CaHfV2O8 (space group I-4m2) / DFT-r2SCAN / Raman shift of the strongest line: 925 1/cm / integrated intensity of the strongest Raman line as a percentage of the total: 30 / scattering efficiency per unit path length and solid angle of the strongest Raman peak: 430 ×10⁻⁹ per cm per sr / total Raman efficiency S_tot: 1400 ×10⁻⁹ per cm per sr / ⟨ε_∞⟩: 4.31
Ca2Zr7O16 (space group R-3), electron carriers / r²SCAN + SOC / Seebeck coefficient at 600 K and a carrier concentration of 1e+18 cm⁻³: -766 uV/K / Seebeck coefficient at 600 K and a carrier concentration of 1e+19 cm⁻³: -568 uV/K / Seebeck coefficient at 600 K and a carrier concentration of 1e+20 cm⁻³: -369 uV/K / Seebeck coefficient at 600 K and a carrier concentration of 1e+21 cm⁻³: -166 uV/K
Cu2NiO4 (space group C2/c) / r²SCAN+U and HSE06 / low-frequency dielectric constant: 13.0
ZnPt3O6 (space group Cmmm), mobile holes (h⁺) / r²SCAN + SOC (remark: The undoped crystal's own electrons and holes change the coefficient by 10 μV/K or more up to 10¹⁹ per cm³ at 600 K and up to 10²⁰ at 900 K, and the second set's often at heavier doping and lower temperature too. Those values hang on the gap, and on giving electrons and holes the same relaxation time. r2SCAN usually makes a gap too narrow. HSE06 gives these bands a gap of 1.12 eV) / Seebeck coefficient at 300 K and a carrier concentration of 1e+18 cm⁻³: 681 uV/K / Seebeck coefficient at 300 K and a carrier concentration of 1e+19 cm⁻³: 483 uV/K / Seebeck coefficient at 300 K and a carrier concentration of 1e+20 cm⁻³: 283 uV/K / Seebeck coefficient at 300 K and a carrier concentration of 1e+21 cm⁻³: 71 uV/K